Holes in monoclinic AlCaH$_5$ (space group P2$_1$/c) was studied in HSE06 with spin–orbit coupling, where its S at carrier concentration 1e+18 cm⁻³ and T = 600 K equals 576 μV/K, its S at carrier concentration 1e+19 cm⁻³ and T = 600 K equals 380 μV/K, its S at carrier concentration 1e+20 cm⁻³ and T = 600 K equals 199 μV/K and its S at carrier concentration 1e+21 cm⁻³ and T = 600 K equals 87 μV/K. Within HSE06 with spin–orbit coupling, electrons in Ag2HgSiS4 (space group I-42m) is found to have a S at carrier concentration 1e+18 cm⁻³ and T = 600 K of -390 μV/K, a S at carrier concentration 1e+19 cm⁻³ and T = 600 K of -202 μV/K and a S at carrier concentration 1e+20 cm⁻³ and T = 600 K of -70 μV/K.